Calculated properties

We ran DFT-PBEsol on Co3Pt3Ni [R3m] and found that its softest optical mode frequency at q = 0 (negative if unstable) is 43.18 cm^-1. We ran DFT-PBEsol on an antimony substitutional on selenium (SbSe) in trigonal CdZn7S7Se [No. 156] (1 in 4) (remark: doubtful: the moment doesn't fit the electron count, so bands are partly filled on this k-mesh) and found that its total spin moment per cell is 0.556 μ_B and its max. atomic spin moment m_s is 0.135 μ_B. Measurements on CrPt3 (Pm-3m) find a saturation moment per atom of 0.545 μB (Cu3Au type, 0 K, ordered state). When L12-ordered CrPt3 is calculated with DFT-r2SCAN, the magnetic moment is 0.76 μ_B/atom. We ran DFT-PBEsol on rhombohedral Hf2ZrN2 [No. 160] and found that its elastic constant C33 is 377.1 GPa, its elastic constant C44 is 24.50 GPa, its isotropic Poisson ratio (VRH) is 0.401, its longitudinal sound speed in the polycrystalline material is 4.753 km s⁻¹, its aggregate shear-wave velocity V_S is 1.931 km s⁻¹ and its Debye temperature from elastic constants is 271.0 K. When hexagonal ordered Mg0.25Cd0.75B2 [No. 191] is calculated with DFT-HSE06 (remark: doubtful: it includes the strain energy of another functional's geometry), the mixing energy relative to MgB2 and CdB2 in the P6/mmm structure is 7.586 meV atom⁻¹. We ran DFT-HSE06 on a neutral vacant zinc site (VZn) (site 8 of 8) in monoclinic ordered ZnS0.375Te0.625 [No. 6] (32-atom cell, from the pure elements) (remark: doubtful: it includes the strain energy of another functional's geometry) and found that its formation energy E_f is 2.76 eV. When the orthorhombic IrIn2BiO8(010) surface [No. 65] (6.9 Å film) is calculated with r2SCAN+rVV10 (remark: not the ground state; doubtful: it includes the strain energy of another functional's geometry), the surface energy σ is 0.75 J/m2. We ran r2SCAN+SOC on the tetragonal V7Pt(100) surface [No. 139] (4.2 Å film) and found that its workfunction is 4.63 eV. When the cubic HfAuCuIn(110) surface [No. 216] (9.2 Å film) is calculated with DFT-PBEsol, the workfunction is 4.56 eV. We ran r2SCAN-L on ZrTiCoNiGe2 [Pm] and found that its mean density of states in a window of roughly ±0.4 eV centred on E_F is 0.716 states/eV per atom. When a titanium substitutional on manganese (TiMn) (12-fold site) in cubic Mn23C6 [No. 225] (1 in 23) is calculated with optPBE-vdW (remark: doubtful), the mean density of states in a window of roughly ±0.4 eV centred on E_F is 1.165 states/eV per atom, the spin polarization around the Fermi energy is 9.18 %, the total spin moment per cell is 13.12 μ_B and the max. atomic spin moment m_s is 2.459 μ_B. We ran DFT (LDA) on Mg substituting for Cu in B2 PdCu [Pm-3m] (1 in 16) (remark: doubtful: it includes the strain energy of another functional's geometry) and found that its substitutional energy is -1.71 eV.